## Cu2SO3 in P21/c, -1.6% biaxial strain in the (010) plane
PBEsol results
optical transition energy (median): 5.263 eV
strain energy Es: 2.578 meV atom⁻¹
average in-plane normal stress (+ tensile, − compressive): -2.029 GPa

## 2H-tungsten(IV) telluride
HSE06+BSE results
optical transition energy (median): 3.339 eV